We ran DFT-HSE06 on SmCuS2 in P3m1 (remark: 4f levels left out) and found that its calculated electronic band gap is 2.33 eV.

We ran DFT-r2SCAN on a F interstitial in hcp Fe and found that its F–host binding energy for a single guest atom is 2.00 eV, its ΔV_rel(F_i) is 12.7 Å3 and its change in total magnetization of the cell upon insertion of one F atom is 1.03 Bohr magnetons.

When AlGa7Sb8 in F-43m is calculated with DFT-r2SCAN, the mass per unit volume is 5.34 g cm⁻³, the energy relative to the most stable decomposition products is 1 meV per atom and the cohesion energy is 2.98 eV per atom.

We ran DFT-r2SCAN on B2N4Tb3 in Immm and found that its V/N is 12.1 Å^3/atom.

We ran DFT-r2SCAN on Bi2MgO6 in P42/mnm and found that its mass per unit volume is 7.81 g cm⁻³, its energy relative to the most stable decomposition products is 14 meV per atom and its cohesion energy is 3.98 eV per atom.

When B2Li4MnO6 in Pnnm is calculated with DFT-HSE06, the V/N is 9.3 Å^3/atom.

When Ga2Te5 in I4/m is calculated with DFT-r2SCAN, the electronic dielectric permittivity εel (r2SCAN meta-GGA) is 13.08.

When Ga2MnNi9 in P4/mmm is calculated with DFT-r2SCAN, the maximum local magnetic moment is 3.52 Bohr magnetons, the saturation magnetic polarisation Js is 0.64 T, the magnitude of the spin polarisation P at the Fermi energy is 29 % and the ferromagnetic stabilization energy relative to the lowest competing magnetic order is 11 meV per magnetic atom.

When As3Cd2Ge2P in C2 is calculated with the study of doping limits (r2SCAN, against HSE06's band edges), the depth of the n-type pinning level below the bottom of the conduction band is -0.45 eV and the p-type doping limit above the VBM is -0.23 eV.

We ran r2SCAN+rVV10 on O6RhSc3 in R-3 and found that its V/N is 11.5 Å^3/atom.

We ran the study of doping limits (r2SCAN+rVV10, against HSE06's band edges) on tetradymite-type Bi2SeTe2 in R-3m and found that its depth of the n-type pinning level below the bottom of the conduction band is -0.27 eV and its p-type doping limit above the VBM is -0.16 eV.

We ran DFT-r2SCAN on CaLaFeTiO6 in P21 and found that its magnetization M is 0.00 Bohr magnetons per atom.

We ran DFT-r2SCAN on the (321) AlHf2 surface in I4/mcm and found that its specific surface energy is 2.10 J/m².

We ran r2SCAN+rVV10 on Al10O16Zn in R3m and found that its V/N is 9.2 Å^3/atom.

We ran DFT-r2SCAN on Ga2Ru in Fddd and found that its bulk modulus K is 180 GPa.

When Mg3O6Te in R3 is calculated with r2SCAN+U, scaled to measurement, the photoluminescence (PL) emission energy of divalent manganese from r2SCAN with a Hubbard U correction is 1.82 eV.